tetragonal TiNF (I4_1md) / r2SCAN meta-GGA / density: 3.62 g/cm³ / cohesive energy: 5.80 eV/atom